{"compound": "(100) CaFeCoC2 surface", "space_group": "I-4m2", "system": "8.5 Å film", "method": "DFT-LDA", "remark": "doubtful: it includes the strain energy of another functional's geometry", "surface energy [J/m²]": 2.59}
{"compound": "(10-10) Ag5Se surface", "space_group": "P-62m", "system": "13.1 Å film", "method": "DFT-LDA", "remark": "doubtful: it includes the strain energy of another functional's geometry", "surface energy [J/m²]": 0.99}
{"compound": "(100) ZnTe surface", "space_group": "Pmmn", "system": "8.6 Å film", "method": "PBEsol+U", "remark": "doubtful: it includes the strain energy of another functional's geometry", "surface energy [J/m²]": 0.30, "experiment": "ZnTe (F-43m): surface energy = 0.56 J/m² ((110) face, fracture energy, fracture experiments)"}
{"compound": "Lu2Te3", "space_group": "Fddd", "system": "(001) surface, 12.6 Å film", "method": "SOGGA", "remark": "doubtful: it includes the strain energy of another functional's geometry", "surface energy [J/m²]": 0.42}
{"compound": "TaNi4Ga", "space_group": "C2/m", "system": "(010) surface, 7.8 Å film", "method": "PET-OMat-S (machine-learned potential)", "surface energy [J/m²]": 2.16}
{"compound": "(11-20) Sr2PdCuAs2 surface", "space_group": "P-6m2", "system": "6.3 Å film", "method": "hybrid DFT (HSE06)", "remark": "doubtful: it includes the strain energy of another functional's geometry", "surface energy [J/m²]": 0.97}
{"compound": "(110) V2In surface", "space_group": "I4/mmm", "system": "6.7 Å film", "method": "hybrid DFT (HSE06)", "remark": "doubtful: it includes the strain energy of another functional's geometry", "surface energy [J/m²]": 2.05}
{"compound": "IrIn2BiO8", "space_group": "Cmmm", "system": "(010) surface, 10.4 Å film", "method": "r2SCAN+rVV10", "remark": "not the ground state; doubtful: it includes the strain energy of another functional's geometry", "surface energy [J/m²]": 0.83}
{"compound": "(100) SrCuRhSb2 surface", "space_group": "P4/nmm", "system": "9.1 Å film", "method": "WC", "surface energy [J/m²]": 0.89}
{"compound": "TaCuGe", "space_group": "Pnma", "system": "(001) surface, 11.1 Å film", "method": "DFT (r2SCAN)", "surface energy [J/m²]": 2.04}
{"compound": "(001) MnP-type NiSi surface", "system": "5.5 Å film", "method": "DFT (r2SCAN)", "surface energy [J/m²]": 1.99}
{"compound": "Li2MgTiO4", "space_group": "I-4m2", "system": "(100) surface, 6.0 Å film", "method": "WC", "remark": "doubtful: it includes the strain energy of another functional's geometry", "surface energy [J/m²]": 0.95}
{"compound": "(110) HfNb2CN2 surface", "space_group": "I4mm", "system": "6.7 Å film", "method": "DFT (PBEsol)", "surface energy [J/m²]": 1.68}
{"compound": "(101) Pt4PdNi5 surface", "space_group": "P4/mmm", "system": "10.6 Å film", "method": "vdW-DF2", "remark": "doubtful: it includes the strain energy of another functional's geometry", "surface energy [J/m²]": 1.22}
{"compound": "(110) CaLaPdAu surface", "space_group": "F-43m", "system": "10.2 Å film", "method": "hybrid DFT (HSE06)", "remark": "doubtful: it includes the strain energy of another functional's geometry", "surface energy [J/m²]": 0.75}
{"compound": "Ti4C3O", "space_group": "R-3m", "system": "(11-20) surface, 4.6 Å film", "method": "DFT (PBEsol)", "surface energy [J/m²]": 3.50}
{"compound": "(010) alpha-Nb2C surface", "space_group": "Pnma", "system": "9.2 Å film", "method": "DFT (PBEsol)", "surface energy [J/m²]": 3.34}
{"compound": "(11-20) corundum-type In2S3 surface", "system": "9.9 Å film", "method": "DFT-LDA", "remark": "doubtful: it includes the strain energy of another functional's geometry", "surface energy [J/m²]": 0.67}
{"compound": "(10-10) Hf2Zr7 surface", "space_group": "P-62m", "system": "22.4 Å film", "method": "SCAN+rVV10", "remark": "doubtful: it includes the strain energy of another functional's geometry", "surface energy [J/m²]": 1.96}
{"compound": "(001) WCr surface", "space_group": "Imma", "system": "17.0 Å film", "method": "hybrid DFT (HSE06)", "remark": "doubtful: it includes the strain energy of another functional's geometry", "surface energy [J/m²]": 3.64}
{"compound": "(010) PdSeI2 surface", "space_group": "P-1", "system": "6.3 Å film", "method": "PET-MAD-S 1.6 (machine-learned potential)", "surface energy [J/m²]": 0.35}
{"compound": "(101) MoFe4 surface", "space_group": "I4/mmm", "system": "8.4 Å film", "method": "PET-OMat-S (machine-learned potential)", "surface energy [J/m²]": 2.78}
{"compound": "(100) BaAg4Sb2 surface", "space_group": "P4_2/mnm", "system": "4.2 Å film", "method": "r2SCAN+SOC", "surface energy [J/m²]": 0.66}
{"compound": "(010) KAu3Sn3 surface", "space_group": "Pmmn", "system": "11.5 Å film", "method": "DFT (r2SCAN)", "surface energy [J/m²]": 0.56}
{"compound": "(110) Ca2ScPd3 surface", "space_group": "P4/mmm", "system": "9.5 Å film", "method": "BEEF-vdW", "remark": "doubtful: it includes the strain energy of another functional's geometry", "surface energy [J/m²]": 0.78}
{"compound": "(110) HfCrRuAl surface", "space_group": "F-43m", "system": "19.8 Å film", "method": "DFT (r2SCAN)", "surface energy [J/m²]": 2.42}
{"compound": "(010) RhGeTe surface", "space_group": "Pbca", "system": "9.6 Å film", "method": "DFT (PBEsol)", "surface energy [J/m²]": 1.14}
{"compound": "(110) Mg2Y3In surface", "space_group": "P4/mmm", "system": "10.6 Å film", "method": "DFT (r2SCAN)", "surface energy [J/m²]": 1.06}
{"compound": "(110) MnPtCuAl surface", "space_group": "F-43m", "system": "6.4 Å film", "method": "vdW-DF-cx", "remark": "doubtful: it includes the strain energy of another functional's geometry", "surface energy [J/m²]": 1.95}
{"compound": "(100) Al5P4Sb surface", "space_group": "I-4", "system": "8.8 Å film", "method": "r2SCAN+rVV10", "remark": "doubtful: it includes the strain energy of another functional's geometry", "surface energy [J/m²]": 1.77}
{"compound": "(100) Ge2Si2C surface", "space_group": "Imm2", "system": "5.4 Å film", "method": "DFT (r2SCAN)", "surface energy [J/m²]": 1.28}
{"compound": "(001) TiNbSb surface", "space_group": "P4/nmm", "system": "17.6 Å film", "method": "DFT-LDA", "remark": "doubtful: it includes the strain energy of another functional's geometry", "surface energy [J/m²]": 3.12}